Simulation summary

monoclinic Hg₂CdS₃ [No. 9] was studied in r²SCAN, where its r2SCAN gap without SOC equals 0.37 eV.
Within r²SCAN, rhombohedral Na₂Zn₃Cl₈ [No. 166] is found to have a r2SCAN gap without SOC of 4.69 eV.
Within r²SCAN, BaMg(SO4)2 [R-3] is found to have a r2SCAN gap without SOC of 7.01 eV.
Within r²SCAN, rhombohedral (NH₃OH)₃PO₄ [No. 161] is found to have a r2SCAN gap without SOC of 5.91 eV.
monoclinic C₁₀H₁₆Cl₂N₂O₄ [No. 14] was studied in r²SCAN, where its r2SCAN gap without SOC equals 1.74 eV.
Within r²SCAN, HAsTeO5 [P21/c] is found to have a r2SCAN gap without SOC of 3.76 eV.
Within r²SCAN, hexagonal aluminium monosulfide (AlS) [No. 194] is found to have a r2SCAN gap without SOC of 1.72 eV.
triclinic C₁₃H₈BrN₃O [No. 2] was studied in r²SCAN, where its r2SCAN gap without SOC equals 2.66 eV.